Computed values

Formula & Space group & System & Theory & Result & experimental value \\
\hline
HfZrO4 & C2/m & on the lattice of HfTiO4 & vdW-DF3-opt2 & calculated smallest valence-to-conduction band gap at the same k-point 4.481 eV & - \\
MgBiO3 & R-3 & - & BEEF-vdW & elastic constant C13 63.06 GPa; elastic constant C33 179.3 GPa; elastic constant C44 58.92 GPa; Poisson's ratio (Voigt–Reuss–Hill average) 0.259; polycrystalline longitudinal elastic wave velocity v_l 5.425 km/s; isotropic aggregate V_S 3.092 km/s & - \\
TlCu₃S₂ (thallium copper sulfide) & C2/m & - & HSE06 & ΔE_f -0.33 eV per atom & formation enthalpy = -145.8 kJ/mol (298 K, EMF) \\
Pb₆CdS₇ (lead cadmium sulfide) & I4/mmm & - & HSE06 & calculated band gap E_g 1.21 eV & - \\
LaNiN₂ (lanthanum nickel nitride) & P4/mmm & - & r²SCAN & mean atomic volume 13.1 Å3/atom & - \\
Ti2Bi & I4/mmm & - & r²SCAN+rVV10 & near-Fermi-level density of states (DOS, window half-width ≈ 0.2 eV) 1.045 states/eV per atom & - \\
V₅Ru intermetallic & Cmmm & +1.5% equibiaxial strain in (100) & GGA-PBEsol & near-Fermi-level density of states (DOS, window half-width ≈ 0.2 eV) 0.977 states/eV per atom; strain energy E_s 5.038 meV atom⁻¹; mean biaxial stress (tension positive) 3.983 GPa & - \\
HfZrSnN (hafnium zirconium tin nitride) & P-6m2 & - & r²SCAN & near-Fermi-level density of states (DOS, window half-width ≈ 0.2 eV) 0.394 states/eV per atom & - \\